{"compound": "LaYMgAl", "space_group": "P4mm", "method": "PET-OMat-S (machine-learned potential)", "remark": "without LO-TO splitting", "highest zone-center phonon [cm-1]": 212}
{"compound": "Rb2HgF6", "space_group": "Fm-3m", "system": "uniaxial strain ∥ [001]: -0.8%", "method": "MS1", "remark": "doubtful: the average over energy may be far from the value at the Fermi level itself, and can even change the other way", "density of states within about 0.2 eV of the Fermi level [states/eV per atom]": 0.954}
{"compound": "MnPt3Ni4", "space_group": "P4/mmm", "method": "DFT (LDA)", "remark": "not the ground state; doubtful: the cell isn't fully relaxed", "formation energy [eV/atom]": -0.02}
{"compound": "FeI3", "space_group": "P63/mcm", "system": "on the lattice of RuI3", "method": "DFT-HSE06", "magnetic moment [μB/atom]": 1.25}
{"compound": "Re3Si", "space_group": "Pm-3n", "method": "DFT-r2SCAN", "volume [Å³/atom]": 14.2}
{"compound": "TiNbMn4", "space_group": "F-43m", "method": "TASK", "remark": "doubtful", "magnetic moment [μB/atom]": 1.48}
{"compound": "Fe6AlSi", "space_group": "R-3m", "method": "DFT-PBEsol", "density of states within about 0.2 eV of the Fermi level [states/eV per atom]": 0.921, "spin polarisation near the Fermi level [%]": -5.83, "largest spin moment on one atom [μB]": 2.365}
{"compound": "Ni3Au4", "space_group": "I4/mmm", "system": "spins alternating (110) planes", "method": "DFT-PBEsol", "magnetic moment [μB/atom]": 0.00}
{"compound": "YScCO", "space_group": "R-3m", "method": "DFT-PBEsol", "bulk modulus [GPa]": 142}
{"compound": "Co2V2Se3S3", "space_group": "Pm", "method": "MACE-MPA-0 (machine-learned potential)", "formation energy [eV/atom]": -0.58}
{"compound": "Hg5ZnSTe5", "space_group": "P3m1", "method": "PBEsol+U+SOC", "remark": "doubtful: the gap is so narrow that the bands may be crossed or inverted", "calculated smallest direct gap [eV]": 0.120}
{"compound": "Mn3FeGe2F12", "space_group": "C2", "system": "in the Mn3FeSn2F12 lattice", "method": "DFT-PBEsol", "magnetic moment [μB/atom]": 1.06}